First-principles data

Crystal	System	Functional	Remark	Initial-state O 1s binding-energy shift (relative to its element's mean in the defect-free film) [eV]	Initial-state O 1s binding-energy shift (relative to the same atom without the defect) [eV]
a-InGaZnO4 (cooling rate 3 K/ps)	O atom (bonded to 1 In and 4 Zn; 3.52 Å from the defect) at an O vacancy (charge 0; the missing O was bonded to 2 In and 1 Zn; nearest metals Zn at 1.6 Å, In at 1.9 Å, In at 1.9 Å, Ga at 3.3 Å and Zn at 3.6 Å)	DFT (r2SCAN)	not checked against measurements; a learned potential made the glass; with the core hole its sign may differ	0.18	-0.04